Computed values

Formula, System, Theory, Remark, Vbi at D = 0 (top electron barrier minus bottom) [V]
ferroelectric Pca2_1 Hf0.5Zr0.5O2(001) film sandwiched between W(110) electrodes under short-circuit conditions, "8 cation planes thick, ordered alloy, bcc W strained to fit the film, abrupt single-domain model, polarization counted from cubic fluorite, with 1 O added for each outermost cation at its top interface", r²SCAN+rVV10, "not checked against measurements; such voltages were far off in lab checks, mostly with the wrong sign", 0.07
ferroelectric Pca2_1 Hf0.5Zr0.5O2(111) film sandwiched between Ru(0001) electrodes under short-circuit conditions, "6 cation planes thick, ordered alloy, hcp Ru strained to fit the film, abrupt single-domain model, polarization counted from cubic fluorite, with 1/2 O added for each outermost cation at its top interface", LDA on r²SCAN+rVV10 geometries, "not checked against measurements; such voltages were far off in lab checks, mostly with the wrong sign", 0.33
tetragonal (P4mm) PbTiO3(001) sandwiched between short-circuited Pt(001) electrodes, "17 cation planes thick, ending in PbO, fcc Pt strained to fit the film, abrupt single-domain model, with Ca in place of all the outermost cations at its top interface", LDA on r²SCAN+rVV10 geometries, "not checked against measurements; carriers spilled into the film in r2SCAN+rVV10, so barriers and fields reflect a pinned band edge, not the interface; such voltages were far off in lab checks, mostly with the wrong sign", -0.54
ferroelectric Pca2_1 Hf0.5Zr0.5O2(001) film sandwiched between Mo(110) electrodes under short-circuit conditions, "8 cation planes thick, ordered alloy, bcc Mo strained to fit the film, abrupt single-domain model, polarization counted from cubic fluorite, with 1/2 O removed for each outermost cation at its top interface", RPBE on r²SCAN+rVV10 geometries, "not checked against measurements; such voltages were far off in lab checks, mostly with the wrong sign", -0.28
a shorted capacitor of wurtzite Al0.67Sc0.33N (0001) between Al(111) electrodes, "8 cation planes thick, ordered alloy with zigzag chains of the rarer cation, fcc Al strained to fit the film, abrupt single-domain model, with 1/3 N removed for each outermost cation at its top interface", LDA on r²SCAN+rVV10 geometries, "not checked against measurements; an electrode reconstructed; a band edge may be pinned at the Fermi level; such voltages were far off in lab checks, mostly with the wrong sign", -0.31